formula & symmetry & system & functional & specific surface energy [J/m²] \\
\hline
Cu$_2$HgSiSe$_4$ & Pmn2$_1$ & (230) face, terminated by half a layer of Cu$_4$Hg$_2$Si$_2$Se$_6$, with Se beneath & r²SCAN & 0.27 \\
Gd$_4$Hf$_3$O$_{12}$ & P$\bar{1}$ & (111) face, O-terminated, with O and O beneath & r²SCAN & 1.00 \\